Computed values

We ran r²SCAN on TmAl₃ in Pm3̄m and found that its volume per atom is 18.5 Å3/atom. When a Cd substitutional on Mo in β-molybdenum diboride (1 in 8) is calculated with r²SCAN, the density of electronic states g(E) within roughly 0.4 eV on either side of the Fermi level is 0.241 states/eV per atom. We ran vdW-DF3-opt1 on In substituting for Ga (5-fold site) in La2Au4ZnGa3 in P-4m2 (1 in 12) and found that its density of electronic states g(E) within roughly 0.4 eV on either side of the Fermi level is 0.582 states/eV per atom. When the (101) face of TiRu₃Al₂ in P4/mmm (11.4 Å film) is calculated with HSE, the calculated energy band gap is 0.00 eV. When the (110) face of TaV₂Fe₃ in P4/mmm (9.9 Å film) is calculated with r²SCAN, the mean distance to the closest neighbouring atom is 2.397 angstrom, the film thickness measured between the outermost atomic centers is 8.168 angstrom and the minimum nearest-neighbour distance is 2.277 angstrom. We ran r2SCAN+rVV10 on a neutral O interstitial in SnGe₂Te₃ in P3m1 (24-atom cell) and found that its largest displacement of a host atom is 0.981 angstrom. We ran GGA-PBEsol on the (100) surface of SrAuBi2 in P4/nmm (7.1 Å film) and found that its specific surface energy is 0.55 J/m2. We ran r²SCAN on the (112̄0) face of Na₂Ta₂SeS₃ in P3m1 (8.5 Å film) (remark: doubtful: it includes the strain energy of another functional's geometry) and found that its specific surface energy is 1.09 J/m2. We ran LDA+U on ScZnCrO₄ in Imma and found that its maximum local spin moment is 2.769 Bohr magnetons. When ThPtIn in P-62m is calculated with GGA-PBEsol, the elastic constant C33 is 189.3 GPa, the elastic constant C44 is 62.30 GPa, the Voigt-Reuss-Hill Poisson ratio ν_VRH is 0.325, the longitudinal wave velocity of the polycrystalline aggregate is 3.852 km/s, the v_t (polycrystal) is 1.962 km/s and the θ_D from the mean sound velocity is 231.4 K. We ran HSE on the (100) face of BaI₄ in P1̄ (11.5 Å film) and found that its calculated lowest direct band-gap energy E_dir is 2.205 eV. We ran r²SCAN on the (112̄0) face of La₂ZnVO₆ in R3̄ (5.6 Å film) and found that its VBM depth below vacuum is 3.82 eV. When a neutral Mg-on-Cr antisite defect in MgCr₂Te₄ in Fd3̄m (28-atom cell, from the pure elements) is calculated with HSE (remark: doubtful: it includes the strain energy of another functional's geometry), the formation energy is 0.08 eV. When a neutral vacant Zn site (site 1 of 3) in Zn₃Al₂O₆ in R3m (44-atom cell) is calculated with r²SCAN, the average displacement of first-nearest-neighbor atoms away from the defect site is 0.114 angstrom and the largest displacement of a host atom is 0.121 angstrom. We ran GGA-PBEsol on CoGa2 in Fddd (remark: without LO-TO splitting) and found that its highest Γ-point phonon frequency is 333 cm-1. We ran GGA-PBEsol on As substituting for Se (site 3 of 4) in RbSb2Se4 in P-1 (1 in 24) (remark: doubtful: this method may have relaxed the cell to another structure than the given one) and found that its calculated largest gap near E_F is 0.602 eV. We ran r²SCAN on a neutral vacant Y site in YZr₂Zn in P4mm (32-atom cell) and found that its average displacement of first-nearest-neighbor atoms away from the defect site is -0.064 angstrom and its largest displacement of a host atom is 0.360 angstrom. When a neutral vacant Sc site (13-fold site) in MgSc₃Au₂ in P4/mmm (54-atom cell) is calculated with LDA, the density of electronic states g(E) within roughly 0.4 eV on either side of the Fermi level is 0.951 states/eV per atom. We ran r²SCAN on CuSnBiTe₃ in P2₁/m and found that its lattice parameter along the a axis is 9.279 angstrom, its cell length b is 4.332 angstrom, its unit-cell edge length c is 9.876 angstrom, its mass density is 6.700 g/cm³, its mean distance to the closest neighbouring atom is 2.858 angstrom and its conventional unit-cell parameter β is 104.9 deg. We ran MACE-MPA-0 (machine-learned potential) on La₄AlGa₃O₁₂ in P1̄ and found that its Voigt–Reuss–Hill shear modulus is 84.16 GPa, its E_Hill is 216.4 GPa, its highest phonon frequency at q = 0 for the cell used in the calculation is 662.1 cm-1, its ΔH_mix relative to LaGaO₃ (Pnma) and LaAlO₃ (Pnma) is 5.328 meV per atom, its Voigt-Reuss-Hill Poisson ratio ν_VRH is 0.286 and its longitudinal wave velocity of the polycrystalline aggregate is 6.402 km/s. When Sc₄WRu₅ in P4/mmm is calculated with SevenNet-l3i5 (machine-learned potential), the volume per atom is 16.2 Å3/atom. When the (100) face of NbCu₂ in I4/mmm (4.1 Å film) is calculated with HSE (remark: doubtful: it includes the strain energy of another functional's geometry), the specific surface energy is 2.04 J/m2. We ran HISS on Pb substituting for Ag in ScAg4 in I4/m (25% Pb) (remark: doubtful: the average over energy may be far from the value at the Fermi level itself, and can even change the other way) and found that its density of electronic states g(E) within roughly 0.4 eV on either side of the Fermi level is 0.248 states/eV per atom. We ran r²SCAN on ZrMo₂Ga₄ in I4/mmm and found that its formation energy from the elements is -0.34 eV/atom. When a neutral In vacancy (site 1 of 4) in In2AlP2As in P3m1 (48-atom cell, from the pure elements) is calculated with HSE (remark: doubtful: it includes the strain energy of another functional's geometry), the formation energy is 3.83 eV. We ran mBEEF on the (001) face of Zr₈Au in I4/mmm (8.4 Å film) and found that its density of electronic states g(E) within roughly 0.2 eV on either side of the Fermi level is 0.949 states/eV per atom. When the (101) face of Sc₂Cu₂Sn in P4/mbm (7.8 Å film) is calculated with r²SCAN, the electron work function is 3.18 eV. We ran HSE on the (010) surface of B4PAs2Sb in Cm (3.4 Å film) and found that its calculated lowest direct band-gap energy E_dir is 2.154 eV. When the (100) face of RuRh₄Pt₄ in I4/mmm (8.2 Å film) is calculated with r²SCAN, the mean distance to the closest neighbouring atom is 2.605 angstrom, the film thickness measured between the outermost atomic centers is 6.560 angstrom and the minimum nearest-neighbour distance is 2.535 angstrom. When Re substituting for Mo in MoN in P3m1 (1 in 18) is calculated with HISS, the density of electronic states g(E) within roughly 0.4 eV on either side of the Fermi level is 0.384 states/eV per atom. When the (001) face of Pt₂Cu₅ in C2/c (10.2 Å film) is calculated with HSE (remark: doubtful: it includes the strain energy of another functional's geometry), the specific surface energy is 1.81 J/m2. When a neutral vacant Sn site (4-fold site) in Sr₂Ir₄ZnSn₃ in P4̄m2 (30-atom cell, from the pure elements) is calculated with LDA (remark: doubtful: it includes the strain energy of another functional's geometry), the formation energy is 2.83 eV.